Simulation summary

Crystal  Symmetry  Case  Theory  Remark  Result
AlBBaF2O3  No. 190  V_Al  r2SCAN with HSE06 band edges  -  E(-1/-2) - E_VBM 2.59 eV; E_CBM - E(-1/-2) 5.71 eV; E(-2/-3) - E_VBM 3.43 eV; E_CBM - E(-2/-3) 4.87 eV
α-Al2O3  -  nearest-neighbor Mg_Al–N_O pair  r²SCAN  Mg_Al–N_O(-2) is lower with its parts further apart  E(-1/-2) - E_VBM 3.25 eV
Cd2SSe2Zn  No. 36  V_Zn  r2SCAN+rVV10 with HSE06 band edges  further charges may be stable  E(+2/0) - E_VBM 0.35 eV; E_CBM - E(+2/0) 1.67 eV; E(-1/-2) - E_VBM 0.98 eV; E_CBM - E(-1/-2) 1.05 eV
CaS4Sc2  No. 62  Zr_Sc, 4c site (0.09, 0.25, 0.9)  HSE06  -  E(+1/0) - E_VBM 2.10 eV; E_CBM - E(+1/0) 0.16 eV